{"formula": "C", "sg": "Fd-3m", "case": "Be on C's site next to a vacancy of C, charge +1, spin 1/2, about Cs symmetry, nucleus: C with 3 C at 1.51 to 1.53 Å and 1 Be at 1.95 Å, 2.67 Å from the atom with the most spin, mean of 2 alike", "xc": "PBEsol on HSE06 geometries", "remark": "may not be the lowest state of this charge", "isotropic HFCC for ¹³C [MHz]": 12.4, "b(¹³C) (where A∥ = a + 2b) [MHz]": 4.25, "Voronoi spin population of the atom [electrons]": 0.037}
{"formula": "4H-silicon carbide", "case": "Si-on-C antisite defect next to a Si-on-C antisite defect, 4H polytype, charge +1, spin 1/2, on the hexagonal site of C and the hexagonal site of C, about Cs symmetry, nucleus: C with 4 Si at 1.87 to 1.90 Å, 3.22 Å from the atom with the most spin, mean of 2 alike", "xc": "DD-PBE0 on HSE06 geometries", "isotropic HFCC for ¹³C [MHz]": 14.3, "b(¹³C) (where A∥ = a + 2b) [MHz]": 10.2, "Voronoi spin population of the atom [electrons]": 0.088}